{"compound": "lithium indium aluminum chloride LiInAl2Cl8", "space_group": "P-3m1", "method": "r2SCAN+rVV10", "In quadrupolar coupling constant CQ (absolute value) [MHz]": 65.8, "highest pure quadrupole resonance frequency of indium [MHz]": 11.0, "aluminum electric field gradient (Vzz) [×10²¹ V/m²]": -0.94, "η of the EFG at Al": 0.00, "Al quadrupolar coupling constant CQ (absolute value) [MHz]": 3.34, "highest pure quadrupole resonance frequency of aluminum [MHz]": 1.00}
{"compound": "strontium manganese platinum antimonide Sr2MnPt3Sb4", "space_group": "P-4m2", "method": "r2SCAN meta-GGA", "Mn quadrupolar coupling constant CQ (absolute value) [MHz]": 3.87, "highest pure quadrupole resonance frequency of manganese [MHz]": 1.16}
{"compound": "copper aluminum bromide CuAl2Br8", "space_group": "C2/m", "method": "r2SCAN+U+rVV10", "Al quadrupolar coupling constant CQ (absolute value) [MHz]": 6.81, "highest pure quadrupole resonance frequency of aluminum [MHz]": 1.91}
{"compound": "rubidium magnesium manganese bromide RbMgMnBr5", "space_group": "C2/c", "method": "r2SCAN+U+rVV10", "Mg quadrupolar coupling constant CQ (absolute value) [MHz]": 6.05, "highest pure quadrupole resonance frequency of magnesium [MHz]": 1.69, "manganese electric field gradient (Vzz) [×10²¹ V/m²]": -1.49, "η of the EFG at Mn": 0.93, "Mn quadrupolar coupling constant CQ (absolute value) [MHz]": 11.9, "highest pure quadrupole resonance frequency of manganese [MHz]": 3.17}